PET-OMat-S (machine-learned potential) run on CuCoPtPd (space group Pmmm) (remark: without LO-TO splitting) finished: maximum zone-center phonon frequency (no LO-TO splitting) = 220 cm-1
SevenNet-l3i5 (machine-learned potential) run on YAlCO (space group P6_3mc) (remark: without LO-TO splitting) finished: maximum zone-center phonon frequency (no LO-TO splitting) = 668 cm-1
MACE-MPA-0 (machine-learned potential) run on TmZnIn (space group P6_3/mmc) (remark: without LO-TO splitting) finished: maximum zone-center phonon frequency (no LO-TO splitting) = 165 cm-1
EAM (force field) run on Ta2Mo5Co (space group Pmmm) (remark: without LO-TO splitting) finished: maximum zone-center phonon frequency (no LO-TO splitting) = 258 cm-1